In₃NSb₂ (P3m1, #156) by PBEsol -> atomic volume 27.5 Å^3/atom
WMo₅Al₂ (P-4m2, #115) by HSE06 (remark: doubtful: it includes the strain energy of another functional's geometry) -> ΔH_f -0.21 eV atom⁻¹
C49 titanium disilicide (Cmcm, #63), ε_biax = -1% in the (100) plane by OFR2 -> calculated band gap 0.00 eV [observed: unstrained TiSi2 (C49, Cmcm): band gap = 0 eV (metallic, no gap)]
MgIn₂SnAs₄ (I-42m, #121), pressure: 0.5 GPa by PBEsol -> calculated lowest direct band-gap energy E_dir 0.163 eV